Compound & Space group & Method & Remark & Result \\
\hline
Th$_{5}$FeSe$_{4}$ & C2/m, #12 & r²SCAN & - & maximum magnetic moment on an individual atom 0.39 Bohr magnetons; net magnetization 0.00 T; absolute spin polarisation at the Fermi level 0.00 %; FM stabilisation energy against the most favourable competing order -47 meV per magnetic atom \\
SrMgCoP$_{2}$O$_{8}$ & P-1, #2 & r2SCAN+U & - & maximum magnetic moment on an individual atom 2.57 Bohr magnetons; net magnetization 0.00 T; FM stabilisation energy against the most favourable competing order -1 meV per magnetic atom \\
V$_{2}$Ba$_{3}$O$_{7}$ & I4/mmm, #139 & r²SCAN & the magnetic order is undecided & maximum magnetic moment on an individual atom 0.83 Bohr magnetons; net magnetization 0.14 T; FM stabilisation energy against the most favourable competing order 0.0 meV per magnetic atom \\
ThCeN$_{2}$ & R-3m, #166 & r²SCAN & the magnetic order is undecided & maximum magnetic moment on an individual atom 0.71 Bohr magnetons; net magnetization 0.00 T; absolute spin polarisation at the Fermi level 0.00 %; FM stabilisation energy against the most favourable competing order -4 meV per magnetic atom \\
Pd$_{4}$H & Pm-3m, #221 & r²SCAN & the magnetic order is undecided & maximum magnetic moment on an individual atom 0.33 Bohr magnetons; net magnetization 0.16 T; absolute spin polarisation at the Fermi level 54 %; FM stabilisation energy against the most favourable competing order 2 meV per magnetic atom \\
CdMn$_{15}$Sr$_{8}$Sb$_{16}$ & Cm, #8 & r2SCAN+rVV10 & - & maximum magnetic moment on an individual atom 4.30 Bohr magnetons; net magnetization 0.05 T; FM stabilisation energy against the most favourable competing order -216 meV per magnetic atom \\
CoFe$_{5}$ & Cmmm, #65 & r²SCAN & - & maximum magnetic moment on an individual atom 2.89 Bohr magnetons; net magnetization 2.53 T; absolute spin polarisation at the Fermi level 53 %; FM stabilisation energy against the most favourable competing order 123 meV per magnetic atom \\
Cr$_{2}$MgSe$_{4}$ & Fd-3m, #227 & r²SCAN & - & maximum magnetic moment on an individual atom 2.94 Bohr magnetons; net magnetization 0.46 T; FM stabilisation energy against the most favourable competing order 14 meV per magnetic atom \\